triclinic C16H13N3O5S (No. 2) by r2SCAN+rVV10 => number of electrons in occupied 2p states per N atom 3.0, nitrogen 2p band centre (filled states only, valence band top at zero) -5.59 eV, number of electrons in occupied 3p states per S atom 1.5, sulfur 3p band centre (filled states only, valence band top at zero) -6.15 eV
orthorhombic Ga4NiEr (No. 63) by r²SCAN => number of electrons in occupied 5d states per Er atom 2.3, erbium 5d band centre (filled states only, Fermi level at zero) -3.05 eV, number of electrons in occupied 3d states per Ni atom 8.9, nickel 3d band centre (filled states only, Fermi level at zero) -2.46 eV, number of electrons in occupied 4s states per Ga atom 1.1, gallium 4s band centre (filled states only, Fermi level at zero) -6.72 eV
monoclinic La5O10Te2I3 (No. 12) by r²SCAN => number of electrons in occupied 5d states per La atom 1.2, lanthanum 5d band centre (filled states only, valence band top at zero) -2.76 eV, number of electrons in occupied 4f states per La atom 0.2, lanthanum 4f band centre (filled states only, valence band top at zero) -1.87 eV, number of electrons in occupied 5s states per Te atom 1.4, tellurium 5s band centre (filled states only, valence band top at zero) -8.98 eV
Sr2Ir3AgSb4 (P-4m2) by r²SCAN => number of electrons in occupied 5d states per Ir atom 8.3, iridium 5d band centre (filled states only, Fermi level at zero) -2.62 eV, number of electrons in occupied 4d states per Ag atom 9.8, silver 4d band centre (filled states only, Fermi level at zero) -5.50 eV, number of electrons in occupied 5s states per Sb atom 1.6, antimony 5s band centre (filled states only, Fermi level at zero) -10.15 eV
trigonal CsHoSe2O8 (No. 147) by r²SCAN => number of electrons in occupied 5p states per Cs atom 6.0, cesium 5p band centre (filled states only, valence band top at zero) -5.12 eV, number of electrons in occupied 5d states per Ho atom 1.2, holmium 5d band centre (filled states only, valence band top at zero) -3.09 eV, number of electrons in occupied 4p states per Se atom 1.4, selenium 4p band centre (filled states only, valence band top at zero) -5.01 eV
orthorhombic Sn3RhV12 (No. 47) by r²SCAN => number of electrons in occupied 3d states per V atom 4.0, vanadium 3d band centre (filled states only, Fermi level at zero) -1.55 eV, number of electrons in occupied 4d states per Rh atom 8.2, rhodium 4d band centre (filled states only, Fermi level at zero) -3.49 eV, number of electrons in occupied 5s states per Sn atom 1.3, tin 5s band centre (filled states only, Fermi level at zero) -8.67 eV
CuAuSe3S (P21/m) by r²SCAN => number of electrons in occupied 3p states per S atom 4.3, sulfur 3p band centre (filled states only, valence band top at zero) -4.49 eV
hexagonal SnAu6Pd (No. 187) by r²SCAN => number of electrons in occupied 5p states per Sn atom 2.8, tin 5p band centre (filled states only, Fermi level at zero) -4.50 eV